Calculated properties

PBEsol run on Ta7Cr [R-3m], neutral Ta vacancy (site 1 of 3), 32-atom cell finished: density of states within about 0.4 eV of the Fermi energy = 1.188 states/eV per atom
HSE06 run on Ti4Rh5Cu [P4/mmm, No. 123] finished: density of states within about 0.4 eV of the Fermi energy = 0.576 states/eV per atom